First-principles data

Task: estimate the DFT (LDA) result for MnAsSeS3 (P-1) (remark: doubtful: it includes the strain energy of another functional's geometry).
Answer: ΔH_mix relative to MnAsSe4 (C2/m) and MnAsS4 (C2/m) 8.770 meV/atom